| compound | case | theory | remark | strain energy with respect to the stress-free structure [meV per formula unit] | average biaxial stress (+ tensile, − compressive) [GPa] |
|---|---|---|---|---|---|
| perovskite SrTiO3 with 4 Ba for Sr in 8 formula units | one quasi-random cell, (111) film at -2% biaxial strain, space group Cc | GGA-PBEsol | not checked against measurements; for one orientation of the dopants | 51.7 | -7.3 |